Crystal & Symmetry & Case & Method & Remark & Result \\
\hline
rhombohedral titanium aluminum carbide (Ti2AlC) & R-3m & (11-20) plane strained biaxially by -1.5% & r2SCAN & - & volume per atom 14 Å^3/atom \\
Ga4Sb3P & P-43m & -3% uniaxial strain along [111] & CHGNet 0.3.0 (machine-learned potential) & without LO-TO splitting & maximum zone-center phonon frequency (no LO-TO splitting) 252 cm⁻¹ \\
beta-Nb2N & P-31m & - & MACE-MPA-0 (machine-learned potential) & - & volume per atom 14 Å^3/atom \\
tetragonal SrRhSn intermetallic & P4/nmm & under uniaxial strain of +3% in the [110] direction & rev-vdW-DF2 & without LO-TO splitting & maximum zone-center phonon frequency (no LO-TO splitting) 172 cm⁻¹ \\